Simulation summary

* intermetallic Re8OsPt (space group Pm, no. 6): LDA TDDFT reflectance at 58.4 nm 43.3 %, TDDFT reflectance at 30.4 nm 0.29 %, inverse absorption coefficient α⁻¹ at 58.4 nm from time-dependent density functional theory 4.0 nm, inverse absorption coefficient α⁻¹ at 30.4 nm from time-dependent density functional theory 26.8 nm
* AlS (aluminum monosulfide) (space group Pnnm, no. 58): LDA TDDFT reflectance at 58.4 nm 4.7 %, TDDFT reflectance at 30.4 nm 0.16 %, inverse absorption coefficient α⁻¹ at 58.4 nm from time-dependent density functional theory 29.9 nm, inverse absorption coefficient α⁻¹ at 30.4 nm from time-dependent density functional theory 425.8 nm